[PET-OMAD-S (machine-learned potential)] BaTiNb₂O₈ (space group P-3m1, trigonal): elastic constant C44 = 19.67 GPa, Poisson's ratio (Hill average) = 0.339, longitudinal speed of sound in a polycrystal = 5.015 km/s, transverse speed of sound in a polycrystal = 2.478 km/s, elastic Debye temperature = 323.4 K
[MACE-MPA-0 (machine-learned potential)] LaScS₂ (space group P4/mmm, tetragonal): elastic constant C44 = 24.16 GPa, Poisson's ratio (Hill average) = 0.288, longitudinal speed of sound in a polycrystal = 5.425 km/s, transverse speed of sound in a polycrystal = 2.962 km/s, elastic Debye temperature = 349.3 K
[PET-OMAD-S (machine-learned potential)] LiKPdH₂ (space group I4mm, tetragonal): elastic constant C44 = 1.17 GPa, Poisson's ratio (Hill average) = 0.362
[Stillinger-Weber (force field)] Hg₆S₃Se₂Te (space group P31m, trigonal): elastic constant C44 = 18.15 GPa, Poisson's ratio (Hill average) = 0.343, longitudinal speed of sound in a polycrystal = 3.245 km/s, transverse speed of sound in a polycrystal = 1.587 km/s, elastic Debye temperature = 176.1 K
[PET-OMAD-S (machine-learned potential)] Mg3YZn4 (space group P4/mmm): elastic constant C44 = 44.44 GPa, Poisson's ratio (Hill average) = 0.258, longitudinal speed of sound in a polycrystal = 4.563 km/s, transverse speed of sound in a polycrystal = 2.604 km/s, elastic Debye temperature = 326.8 K
[PET-OMat-S (machine-learned potential)] Mg2Zn3SSe4 (space group R3m): elastic constant C44 = 18.18 GPa, Poisson's ratio (Hill average) = 0.317, longitudinal speed of sound in a polycrystal = 4.494 km/s, transverse speed of sound in a polycrystal = 2.328 km/s, elastic Debye temperature = 268.3 K
[PET-OMat-S (machine-learned potential)] CaMg₆Sc (space group P-6m2, hexagonal): elastic constant C44 = 18.46 GPa, Poisson's ratio (Hill average) = 0.280, longitudinal speed of sound in a polycrystal = 5.449 km/s, transverse speed of sound in a polycrystal = 3.010 km/s, elastic Debye temperature = 343.3 K
[PET-MAD-S 1.6 (machine-learned potential)] RbLi₂InCl₆ (space group R-3, rhombohedral): elastic constant C44 = 4.24 GPa, Poisson's ratio (Hill average) = 0.314, longitudinal speed of sound in a polycrystal = 3.274 km/s, transverse speed of sound in a polycrystal = 1.704 km/s, elastic Debye temperature = 187.3 K
[SevenNet-l3i5 (machine-learned potential)] BaTa2S6 (space group P-31m): elastic constant C44 = 9.30 GPa, Poisson's ratio (Hill average) = 0.367, longitudinal speed of sound in a polycrystal = 3.259 km/s, transverse speed of sound in a polycrystal = 1.494 km/s, elastic Debye temperature = 167.8 K
[PET-MAD-S 1.6 (machine-learned potential)] LaPdZnGe₂ (space group I-4m2, tetragonal): elastic constant C44 = 36.46 GPa, Poisson's ratio (Hill average) = 0.307, longitudinal speed of sound in a polycrystal = 4.170 km/s, transverse speed of sound in a polycrystal = 2.201 km/s, elastic Debye temperature = 273.8 K
[PET-MAD-S 1.6 (machine-learned potential)] MgHgTe2 (space group P3m1): elastic constant C44 = 11.52 GPa, Poisson's ratio (Hill average) = 0.335, longitudinal speed of sound in a polycrystal = 3.113 km/s, transverse speed of sound in a polycrystal = 1.549 km/s, elastic Debye temperature = 158.6 K
[PET-OMAD-S (machine-learned potential)] Zr₅MoSi₄ (space group P4/m, tetragonal): elastic constant C44 = 101.1 GPa, Poisson's ratio (Hill average) = 0.245, longitudinal speed of sound in a polycrystal = 6.316 km/s, transverse speed of sound in a polycrystal = 3.671 km/s, elastic Debye temperature = 467.4 K
[DFT-HSE06] TiCuCoAl (space group F-43m, cubic) (remark: doubtful: a missing or small moment may come from starting with too little spin, or none): elastic constant C44 = 100.3 GPa
[MACE-MPA-0 (machine-learned potential)] AgGaI₄ (space group I-4, tetragonal): elastic constant C44 = 5.87 GPa, Poisson's ratio (Hill average) = 0.242, longitudinal speed of sound in a polycrystal = 1.549 km/s, transverse speed of sound in a polycrystal = 0.904 km/s, elastic Debye temperature = 83.85 K
[EAM (force field)] CoNi₄Al₅ (space group P4/mmm, tetragonal): elastic constant C44 = 66.57 GPa, Poisson's ratio (Hill average) = 0.391, longitudinal speed of sound in a polycrystal = 5.130 km/s, transverse speed of sound in a polycrystal = 2.173 km/s, elastic Debye temperature = 308.9 K
[SevenNet-0 (machine-learned potential)] SrAu₂Cd (space group R-3m, rhombohedral): elastic constant C44 = 15.50 GPa, Poisson's ratio (Hill average) = 0.370, longitudinal speed of sound in a polycrystal = 2.769 km/s, transverse speed of sound in a polycrystal = 1.256 km/s, elastic Debye temperature = 142.4 K
[PET-OMat-S (machine-learned potential)] Ta₂RuN (space group P-6m2, hexagonal): elastic constant C44 = 46.75 GPa, Poisson's ratio (Hill average) = 0.346, longitudinal speed of sound in a polycrystal = 5.102 km/s, transverse speed of sound in a polycrystal = 2.476 km/s, elastic Debye temperature = 346.2 K
[MACE-MPA-0 (machine-learned potential)] Ag₂AuCu (space group P4/mmm, tetragonal): elastic constant C44 = 42.95 GPa, Poisson's ratio (Hill average) = 0.374, longitudinal speed of sound in a polycrystal = 3.406 km/s, transverse speed of sound in a polycrystal = 1.527 km/s, elastic Debye temperature = 201.4 K
[PET-OMat-S (machine-learned potential)] Sr₃BSbO₃ (space group P6₃/mmc, hexagonal): elastic constant C44 = 28.21 GPa, Poisson's ratio (Hill average) = 0.240, longitudinal speed of sound in a polycrystal = 4.758 km/s, transverse speed of sound in a polycrystal = 2.783 km/s, elastic Debye temperature = 329.6 K
[PET-MAD-S 1.6 (machine-learned potential)] CuAgSn (space group R-3m, rhombohedral): elastic constant C44 = 10.89 GPa, Poisson's ratio (Hill average) = 0.373, longitudinal speed of sound in a polycrystal = 3.602 km/s, transverse speed of sound in a polycrystal = 1.622 km/s, elastic Debye temperature = 203.3 K
[MACE-MPA-0 (machine-learned potential)] CdSb2 (space group I4122): elastic constant C44 = 15.48 GPa, Poisson's ratio (Hill average) = 0.328
[PET-MAD-S 1.6 (machine-learned potential)] Cs₄Li₄Te₃S (space group I4mm, tetragonal): elastic constant C44 = 7.49 GPa, Poisson's ratio (Hill average) = 0.228, longitudinal speed of sound in a polycrystal = 2.690 km/s, transverse speed of sound in a polycrystal = 1.597 km/s, elastic Debye temperature = 164.1 K
[DFT-PBEsol] Fe₃Ag₃O₄ (space group R-3m, rhombohedral) (remark: not the ground state): elastic constant C44 = -2.12 GPa, largest spin moment on one atom = 2.958 μB
[DFT-PBEsol] ScZnNiIn (space group F-43m, cubic): elastic constant C44 = 70.57 GPa, Drude plasma energy (mean over directions) = 4.230 eV, resistivity times mean free path, ρλ (mean over directions) = 13.79 10⁻¹⁶ Ω m², Poisson's ratio (Hill average) = 0.329, longitudinal speed of sound in a polycrystal = 4.740 km/s, transverse speed of sound in a polycrystal = 2.392 km/s